Computed values

DFT-r2SCAN run on HgZnS2, (100) film, about 10 Å thick (on the ordered crystal's own axes), with Se for the outermost S finished: E_vac − E_CBM = 4.3 eV
HSE06+D3 run on ordered In0.875Ga0.125Se (space group R3m), 2D slab, number of layers: 2 (remark: doubtful) finished: E_vac − E_CBM = 4.3 eV
MS1 run on Hf4ZrSe8Te2, neutral zirconium antisite on the hafnium site (Zr(Hf)) (site 2 of 4) in a sheet, 30-atom supercell (remark: doubtful: the cell may not be fully relaxed) finished: E_vac − E_CBM = 4.9 eV
DFT-r2SCAN run on CdInSbS (space group R3m), (11-20) surface, t_film = 4.4 Å finished: E_vac − E_CBM = 3.3 eV
DFT-HSE06 run on Pb2CdSe3 (space group P-3m1), (10-10) surface, t_film = 7.3 Å finished: E_vac − E_CBM = 3.7 eV
DFT-r2SCAN run on K2Na2ThO4 (space group C2/m), (001) surface, t_film = 14.2 Å finished: E_vac − E_CBM = 0.7 eV
DFT-PBEsol run on PbSn2SSe2 (space group I4/mmm), (110) surface, t_film = 8.9 Å finished: E_vac − E_CBM = 3.8 eV
optB86b-vdW run on HBiSe2O6, neutral vacancy on the selenium sublattice (V(Se)) (site 1 of 2) in a sheet, 30-atom supercell (remark: doubtful) finished: E_vac − E_CBM = 4.5 eV
DFT-r2SCAN run on FeAsSe (space group P21/c), (001) surface, t_film = 10.8 Å finished: E_vac − E_CBM = 5.0 eV
DFT-r2SCAN run on Si (space group P21/m), (001) surface, 15.7 Å film, hydrogen-capped finished: E_vac − E_CBM = 3.8 eV
DFT-r2SCAN run on In3GaSe3S, Zn substituting for Ga (next to 1 In, 1 S and 2 Se) in a sheet, 1 in 4 finished: E_vac − E_CBM = 5.6 eV
DFT-PBEsol run on CuGe2As3 (space group Imm2), (100) surface, 4.0 Å film finished: E_vac − E_CBM = 4.4 eV
DFT-r2SCAN run on MgSiPAs, (010) film, about 8 Å thick ({110} on the underlying tetragonal axes) finished: E_vac − E_CBM = 4.3 eV
r²SCAN+rVV10 run on MgVO3 (space group Cmcm), (010) surface, t_film = 5.1 Å finished: E_vac − E_CBM = 3.3 eV
HISS run on SrNiO3 (space group Pnma), (001) surface, t_film = 5.3 Å (remark: doubtful: this k-mesh is coarse for a metal) finished: E_vac − E_CBM = 5.2 eV
DFT-PBEsol run on ZnAl4As4Se (space group R3m), (11-20) surface, t_film = 4.0 Å finished: E_vac − E_CBM = 3.7 eV
DFT-PBEsol run on CsPdTe (space group C2/m), (010) surface, t_film = 6.9 Å finished: E_vac − E_CBM = 3.3 eV
optPBE-vdW run on ThOPo (space group P4/nmm), sheet, 2 layers finished: E_vac − E_CBM = 4.5 eV
DFT (LDA) run on HfSn4SSe9, 2D slab (remark: doubtful) finished: E_vac − E_CBM = 5.9 eV
rev-vdW-DF2 run on In2AlN2As (space group Imm2), (100) surface, t_film = 7.3 Å finished: E_vac − E_CBM = 4.6 eV
MGGAC run on ordered In0.5Ga0.5Te (space group I4/mcm), (101) surface, t_film = 13.0 Å finished: E_vac − E_CBM = 4.1 eV
DFT-HSE06 run on Cu2GeS3 (space group Fdd2), (010) surface, t_film = 11.2 Å finished: E_vac − E_CBM = 4.2 eV
HLE17 run on CrSCl (space group Pmmn), sheet, 1 layer finished: E_vac − E_CBM = 8.3 eV
LAK run on wolframite-type MgWO4, (001) surface, t_film = 4.9 Å finished: E_vac − E_CBM = 3.2 eV
HISS run on ZnSnO3 (space group Pnc2), (010) surface, t_film = 15.6 Å finished: E_vac − E_CBM = 4.0 eV
BLYP run on PbHfO3 (space group R-3), (11-20) surface, t_film = 11.0 Å finished: E_vac − E_CBM = 2.3 eV
DFT-HSE06 run on Fr2MoOCl5 (space group I4mm), (100) surface, t_film = 7.3 Å finished: E_vac − E_CBM = 3.9 eV
TASK run on AsO2 (space group Pnma), sheet, 1 layer finished: E_vac − E_CBM = 4.1 eV
DFT-HSE06 run on Pb3SnSe4 (space group P4/mmm), (110) surface, t_film = 12.1 Å finished: E_vac − E_CBM = 3.2 eV
WC run on ordered Mg0.5Hg0.5S (space group R-3m), (11-20) surface, t_film = 3.9 Å finished: E_vac − E_CBM = 3.4 eV
WC run on Li4OBr2 (space group I4/mmm), (100) surface, t_film = 3.9 Å finished: E_vac − E_CBM = 1.8 eV
DFT-HSE06 run on Sc3MoN4 (space group P2/c), (110) surface, t_film = 7.9 Å finished: E_vac − E_CBM = 2.3 eV